Simulation summary

clean RuAl(110) slab, surface Ru atom (bonded to 6 Al and 4 Ru, and to Cl of the adsorbate; level with the adsorbate-free surface's top heavy atom; one of 2 alike) beside reacted SOCl2 (split into OS (on Al and Ru) and 2 × Cl (on Al and Ru)), θ = 1.00 nm⁻²
functional: RPBE ΔSCF on r2SCAN+rVV10 geometries
remark: its lab check passed, but had no case like this; other products may be lower
XPS chemical shift of Ru 3d5/2 from the substrate component: -0.03 eV